## Ge(100)-(2×1), with one OH and one H on each dimer, and every OH on the same side of the row, surface Ge atom (bonded to H and 2 Ge, and to C of the adsorbate; 1.5 Å below the adsorbate-free surface's top heavy atom) beside reacted C2H4 (inserted into a surface Ge-Ge bond), coverage 0.78 per nm²
PBEsol ΔSCF on r2SCAN+rVV10 geometries results
remark: a 3p hole stands in for the 3d one; other products may be lower
Ge 3d5/2 binding energy (referenced to the vacuum level of the adsorbate-free surface, calibrated to one measured line): 34.08 eV
Ge 3d5/2 binding energy shift relative to the substrate peak: 0.21 eV